Simulation summary

Compound & Symmetry & System & Method & Remark & Result \\
\hline
the reaction N2H4* → NH2NH* + H* on Ru(0001) precovered with 2.5 acac per nm² & - & 1.59 nm² cell, acac: acetylacetonate & r²SCAN+rVV10//rev-vdW-DF2 & the same calculation in rev-vdW-DF2 missed its lab check on clean surfaces' barriers; the barrier may be too high, as the path starts above the reactants' lowest state; the clean surface's cell may differ in width & transition-state energy relative to that on the clean surface, both referenced to the gas phase -0.14 eV \\
gas-phase reaction GeH2Br2 → GeHBr2 + H & - & - & CCSD(T)//PBE0-D3(BJ) & - & bond dissociation enthalpy at 298 K 336.9 kJ/mol \\
I⁻ + TaOI⁺ ion-pair channel of gas-phase TaOI2 under electron impact & - & - & CCSD(T)//ωB97X-D3(BJ) & not checked against measurements & minimum energy thermochemically required for the reaction at 0 K 8.46 eV \\
gas-phase dissociative electron attachment e⁻ + MoCl3(OEt) → MoCl3⁻ + OEt & - & - & r²SCAN-D4//ωB97X-D3(BJ) & not checked against measurements; a structure keeps a stray imaginary mode & minimum energy thermochemically required for the reaction at 0 K 1.04 eV \\
dissociation of PHF2 into PF2 and H in the gas phase & - & - & CCSD(T)//ωB97X-D3(BJ) & not checked against measurements & bond cleavage energy at 0 K 3.18 eV \\
interstitial oxygen in amorphous InGaZnO4 & - & defect charge state -1, O forming bonds of 1.93 Å with Ga and of 1.96 and 2.02 Å with Zn & DFT-r2SCAN & a learned potential made the glass & net Bader charge of that oxygen atom -0.92 e \\
methylated amorphous SiO2 (a model of SiOCH), with 2.8 Si-CH3 and 1.4 OH per nm² & - & RuO4 adsorbed on a full inhibitor layer of butyltrihydroxysilane (bound by Si(nBu)(OH)3 → SiC4H11O3* + H*; 2.8 per nm²), less one molecule per cell,, 1.45 nm² cell & transition-state theory on r²SCAN+rVV10 & not checked against measurements; one patch of a glass that a learned potential made; the slab may have a lower form; with estimated vibrations & activation energy for molecular desorption from the Arrhenius equation at 250 °C 0.72 eV; log10(A_des / s⁻¹) for molecular desorption at 250 °C 15.4; log10 of the first-order rate constant for molecular desorption in s⁻¹ at 150 °C 6.8; log10 of the first-order rate constant for molecular desorption in s⁻¹ at 250 °C 8.5; log10 of the first-order rate constant for molecular desorption in s⁻¹ at 350 °C 9.6 \\
hydroxylated m-HfO2(-111) with 2.3 terminal and 2.3 bridging OH groups per nm² & - & reaction O-H* + Hf(OMe)4 → O-Hf(OMe)3* + MeOH (first ligand exchange), 1.31 nm² slab cell & r²SCAN+rVV10 & - & zero-point energy correction to the activation energy from the adsorbed state -0.07 eV; zero-point correction to ETS, with the separated reactants as the zero of energy -0.01 eV; ZPE(adsorbed state before reaction) − ZPE(separated reactants) 0.06 eV; ZPE contribution to the overall reaction energy, with reactants and products both at infinite separation -0.02 eV \\
rutile TiO2–SnO2 with (001) superlattice ordering & - & 3/3 periodicity in cation planes, stress-free lattice of Amm2 symmetry, a ≤ b taken along the ideal rutile axes & DFT-PBEsol & the same calculation in PBEsol on the r2SCAN+rVV10 structure missed its lab check & ion-clamped dielectric constant in the a direction 5.51; optical dielectric constant along the b axis 5.51; ε∞ along c 6.22 \\
reaction Ir(MeCp)(cod)* + O* → Ir(cod)* + cyclo[C(CH3)(O)CHCHCHCH]* on Ir(211) & - & cod: 1,5-cyclooctadiene & optB88-vdW//rev-vdW-DF2 & this method puts whole depositions too far uphill & reaction energy with each species adsorbed separately -0.72 eV \\
H2 adsorbed on Mo/N-terminated β-Mo2N(001) & - & - & r²SCAN+rVV10//rev-vdW-DF2 & the same calculation in rev-vdW-DF2 missed its lab check on binding energies & adsorption Gibbs free energy ΔG_ads(T, p) at T = 200 °C and p = 10 Pa, harmonic approximation 0.34 eV; adsorption Gibbs free energy ΔG_ads(T, p) at T = 300 °C and p = 10 Pa, harmonic approximation 0.54 eV; adsorption Gibbs free energy ΔG_ads(T, p) at T = 400 °C and p = 10 Pa, harmonic approximation 0.75 eV \\
H-precovered 4H-SiC(0001) surface with bilayer steps, bare only where the reaction needs open sites & - & reaction SiH3* + H* → SiH2* + H2(g) (elimination from an adsorbed fragment; the group's H leaves with the other site's H, and its Si atom bonds to that site) at two neighbouring atoms of a step's edge (C-SiH3 and C-H), 2.62 nm² slab cell & r²SCAN+rVV10 & not checked against measurements & activation barrier relative to the start of the reaction pathway 3.47 eV; reverse barrier height with respect to the products in their adsorbed state 1.04 eV \\
bare copper(111) & - & tricarbonyl(trimethylenemethane)ruthenium adsorbed on a full inhibitor layer of benzotriazole (bound by benzotriazole → C6H4N3* + ½ H2; 4.7 per nm²), 1.48 nm² supercell, gas pressure 10 Pa & transition-state theory on rev-vdW-DF2//r²SCAN+rVV10 & not checked against measurements; with estimated vibrations & log10(equilibrium coverage) of the molecularly adsorbed species at 250 °C, as a fraction of sites and with reactions neglected -11.0 \\
Ag/Pd(100) (single adatom) & - & - & r²SCAN+rVV10 & this method missed its lab check on barriers; the slab's magnetism may be an artefact & minimum activation energy for surface diffusion by hopping 0.532 eV \\
regular Al-O bonding site near the all-amorphous interface of Al2O3 on InGaZn4O7 & - & 0.9 Å into the amorphous Al2O3 from interface 1, total charge 0, reaction: Al-O + H2 → Al-H + H-O & HSE06 + transition-state theory with a kT/h prefactor & one path at one site in one model; the reactants have a lower arrangement; not checked against measurements & log10 of the zero-point-energy-corrected forward reaction frequency in Hz (s⁻¹) at 125 °C 2.0; log10 of the zero-point-energy-corrected forward reaction frequency in Hz (s⁻¹) at 400 °C 6.7 \\
the gas-phase reaction ReCl5 → ReCl4 + Cl & - & - & ωB97M-V//PBE0-D3(BJ) & a ground state's spin is unsure & bond dissociation enthalpy at 298 K 248.6 kJ/mol; reaction Gibbs free energy at 298 K and 1 bar 204 kJ/mol; reaction Gibbs free energy at 500 K and 1 bar 176 kJ/mol; reaction Gibbs free energy at 700 K and 1 bar 148 kJ/mol \\
one Br-for-Si substitution 4.5 Å deep in CoSi2(111) with Si termination & - & - & BEEF-vdW on rescaled rev-vdW-DF2 geometries & the same calculation in rev-vdW-DF2 missed its lab check on pure metals; the thin clean slab is slightly more stable with its upper planes slid & formation energy of substitutional Br on the Si site relative to HBr(g) − 1/2 H2(g) and Si(s) 3.40 eV; ΔE_seg (this site minus the equivalent site at 6.1 Å depth) -0.02 eV \\
bixbyite In2O3 & Ia-3 & C on O's site next to N on O's site, charge +3, C1 symmetry, local vibrational mode: the 2nd highest of 7 & RPBE at r²SCAN's lattice & its lab check passed, but had no case like this & harmonic frequency 1182 cm-1 \\
Ni(111) surface with adsorbed Ni(CH3NC(CH3)NCH2) & - & - & optB88-vdW//rev-vdW-DF2 & the same calculation in rev-vdW-DF2 missed its lab check & formation energy taking Ni(s), CH4(g), NH3(g) and H2(g) as the reference states 4.41 eV \\
Pt2Si & I4/mmm & (211) surface, outer planes as cut: Si/Pt/Pt/Si at depths of 0.0/0.4/1.3/1.7 Å, axes: 4.0 × 4.0 × 6.0 Å & r²SCAN+rVV10//rev-vdW-DF2 & not checked against measurements & surface energy per unit area (at mid-range chemical potentials) 2.14 J/m² \\
ScF3(100) (6-fold coordinated site) & - & reaction Sc* + 3 F* → Sc vacancy + ScF3(g) at a top Sc atom (originally bonded to 6 F), lateral cell area of 1.62 nm² & HSE06-D3(BJ)//r²SCAN+rVV10 & not checked against measurements; includes a rearrangement of the surface; the vacancy's form may be peculiar to r2SCAN+rVV10 & desorption energy of the etching product 5.08 eV \\
gas-phase reaction TiCl4 + C6H5OH → Ti(OC6H5)Cl3 + HCl & - & second reactant: a molecular model of a phenolic hydroxyl; surface modeled: an oxidised carbon mask, or a resist & ωB97X-D3(BJ) & - & ΔS‡(298 K, 1 bar) relative to separated reactants on the singlet surface -160.9 J/(mol K); ΔE_ZPE (singlet TS minus separated reactants) -12.3 kJ/mol \\
amorphous In-Ga-Zn oxide (In:Ga:Zn = 2:1:3) & - & Zn atom (bonded to 4 O; 3.93 Å from the defect) at an O vacancy (charge +2; the missing O was bonded to 1 In, 1 Ga and 2 Zn; nearest metals Zn at 2.1 Å, Zn at 2.2 Å, In at 2.4 Å, Ga at 2.5 Å and In at 3.0 Å) & LAK on r²SCAN geometries & such values missed their lab check; a learned potential made the glass; the sign means little, as η is near 1 & ⁶⁷Zn quadrupole coupling constant (C_Q) -8.8 MHz \\
H/Si(001)-(2×1) (fully covered apart from the reacting sites) & - & band of the symmetric B-Cl stretch of Cl bonded to B (mixed with the motion of the slab's own bonds; Si-B stretch of B bonded to two Cl and Si; one mode per cell) at the reacting site after the step BCl3(g) → BCl2* + Cl* (at the two atoms of one dimer (bare Si and bare Si)), lateral cell size 2.4 nm² & rev-vdW-DF2 & the product may have lower forms & harmonic vibrational frequency 438 cm-1 \\